Computed values

Crystal, Symmetry, Case, Method, Result
Ti2CAs, R-3m, -, PBEsol+DMFT, largest local d moment surviving at long times in the paramagnet 0.098 μB; largest instantaneous d-shell magnetic moment 1.550 μB
NiBiO4(110), I4_1md, 9.5 Å film, PBEsol+DMFT, largest local d moment surviving at long times in the paramagnet 0.931 μB; largest instantaneous d-shell magnetic moment 1.394 μB
YMn2O6, P-31m, "Zn substituting for Mn, 1 in 6", PBEsol+DMFT, largest local d moment surviving at long times in the paramagnet 2.668 μB; largest instantaneous d-shell magnetic moment 2.963 μB
Ta2Mo, I4/mmm, "(110) surface, 6.8 Å film", PBEsol+DMFT, largest local d moment surviving at long times in the paramagnet 0.113 μB; largest instantaneous d-shell magnetic moment 1.762 μB; quasiparticle mass enhancement factor m*/mb 1.031